Calculated properties

Compound; System; Functional; Zero-point energy correction to the activation energy from the adsorbed state [eV]; Difference in zero-point energy between the transition state and the separated reactants [eV]; Zero-point vibrational contribution to ΔE_ads in the pre-reaction state [eV]; Zero-point vibrational contribution to the energy of reaction, from isolated reactants to isolated products [eV]
H-covered InN(000-1); "reaction AlCl3(g) + H* → AlCl2* + HCl(g) (exchange with a surface group; the molecule's Cl atom bonds to the surface group's H atom, and the rest of the molecule stays on the surface) at a surface N atom, H on three top atoms in four, 1.30 nm² cell"; r2SCAN+rVV10; -0.14; -0.10; 0.04; -0.13